First-principles data

Si-I, bismuth at a substitutional site, charge 0, spin 1/2, about Td symmetry, nucleus: Si with 4 Si at 2.36 Å, 5.91 Å from the atom with the most spin, mean of 24 alike; DD-PBE0 on HSE06 geometries (remark: the cell is far too small for this state; rough, as it's sensitive to the k-mesh; the isotropic part lacks core polarization); isotropic hyperfine interaction with the ²⁹Si nucleus: -6.74 MHz; anisotropic ²⁹Si hyperfine constant b (A∥ = a + 2b): -0.12 MHz
4H-SiC in P63mc, Cl on C's site next to N on C's site, 4H polytype, charge -1, spin 1/2, on the hexagonal site of C and the hexagonal site of C, about C1 symmetry, nucleus: Si with 3 C at 1.83 to 1.84 Å and 1 Cl at 2.43 Å, with the most spin; r²SCAN on HSE06 geometries (remark: the isotropic part lacks core polarization); isotropic hyperfine interaction with the ²⁹Si nucleus: -114 MHz; anisotropic ²⁹Si hyperfine constant b (A∥ = a + 2b): -39.6 MHz
hafnon (HfO4Si), phosphorus–titanium complex (P_Si–Ti_Hf), charge -1, spin 1, about Cs symmetry, nucleus: Si with 4 O at 1.60 to 1.63 Å, 3.51 Å from the atom with the most spin; PBEsol on HSE06 geometries (remark: the isotropic part lacks core polarization); isotropic hyperfine interaction with the ²⁹Si nucleus: -6.05 MHz; anisotropic ²⁹Si hyperfine constant b (A∥ = a + 2b): -0.26 MHz
zinc-blende GeSi, platinum-for-silicon substitution, an ordered alloy, charge +1, spin 1/2, about C3v symmetry, nucleus: Si with 4 Ge at 2.39 to 2.41 Å, 4.02 Å from the atom with the most spin, mean of 3 alike; PBEsol on HSE06 geometries (remark: sensitive to the k-mesh; the isotropic part lacks core polarization); isotropic hyperfine interaction with the ²⁹Si nucleus: -24.0 MHz; anisotropic ²⁹Si hyperfine constant b (A∥ = a + 2b): -4.47 MHz
β-Si3N4 in P63/m, Hf on Si's site next to Si on N's site, charge 0, spin 1/2, on the N site with 3 Si at a mean 1.74 Å, about C1 symmetry, nucleus: Si with 4 N at 1.71 to 1.73 Å, 5.14 Å from the atom with the most spin; DD-PBE0 on HSE06 geometries (remark: the isotropic part lacks core polarization); isotropic hyperfine interaction with the ²⁹Si nucleus: -10.9 MHz; anisotropic ²⁹Si hyperfine constant b (A∥ = a + 2b): -0.86 MHz
quartz (O2Si) in P3221, arsenic–gallium complex (As_Si–Ga_Si), charge +1, spin 1/2, about C1 symmetry, nucleus: Si with 4 O at 1.59 to 1.70 Å, 1.7 Å from the atom with the most spin; PBEsol on HSE06 geometries (remark: HSE06, which gave the structure, may spread the hole too far; the isotropic part lacks core polarization); isotropic hyperfine interaction with the ²⁹Si nucleus: 23.6 MHz; anisotropic ²⁹Si hyperfine constant b (A∥ = a + 2b): -0.37 MHz
theta-Al2O3 in C2/m, Hf on Al's site next to Si on Al's site, charge -1, spin 1/2, on the Al site with 4 O at a mean 1.77 Å and the Al site with 6 O at a mean 1.93 Å, about Cs symmetry, nucleus: Si with 4 O at 1.68 to 2.11 Å, part of the defect, 2.63 Å from the atom with the most spin; r²SCAN on HSE06 geometries (remark: the isotropic part lacks core polarization); isotropic hyperfine interaction with the ²⁹Si nucleus: -34.8 MHz; anisotropic ²⁹Si hyperfine constant b (A∥ = a + 2b): -1.48 MHz
sinoite (N2OSi2), nitrogen–nitrogen complex (N_O–N_O), charge -1, spin 1/2, about Cs symmetry, nucleus: Si with 4 N at 1.70 to 1.73 Å, 1.7 Å from the atom with the most spin, mean of 2 alike; PBEsol on HSE06 geometries (remark: this charge is never the stable one; the isotropic part lacks core polarization); isotropic hyperfine interaction with the ²⁹Si nucleus: 24.4 MHz; anisotropic ²⁹Si hyperfine constant b (A∥ = a + 2b): -0.82 MHz
hafnium zirconium oxide (HfZrO4) in Pc, silicon–tungsten complex (Si_Hf–W_Hf), polar orthorhombic phase, Hf and Zr in alternate (001) planes, charge -1, spin 3/2, about C1 symmetry, nucleus: Si with 4 O at 1.65 to 1.68 Å, part of the defect, 3.91 Å from the atom with the most spin; HSE (remark: the isotropic part lacks core polarization); isotropic hyperfine interaction with the ²⁹Si nucleus: -0.41 MHz; anisotropic ²⁹Si hyperfine constant b (A∥ = a + 2b): -0.23 MHz
monoclinic HfO2, silicon–copper complex (Si_Hf–Cu_i), charge +2, spin 1/2, about C1 symmetry, nucleus: Si with 5 O at 1.65 to 1.84 Å and 1 Cu at 2.52 Å, part of the defect, 2.52 Å from the atom with the most spin; HSE (remark: the isotropic part lacks core polarization); isotropic hyperfine interaction with the ²⁹Si nucleus: 6.49 MHz; anisotropic ²⁹Si hyperfine constant b (A∥ = a + 2b): -0.57 MHz
zircon (O4SiZr), aluminum–yttrium complex (Al_Si–Y_Zr), charge -1, spin 1/2, about Cs symmetry, nucleus: Si with 4 O at 1.61 to 1.63 Å, 4.02 Å from the atom with the most spin; HSE (remark: the isotropic part lacks core polarization); isotropic hyperfine interaction with the ²⁹Si nucleus: 0.70 MHz; anisotropic ²⁹Si hyperfine constant b (A∥ = a + 2b): -0.21 MHz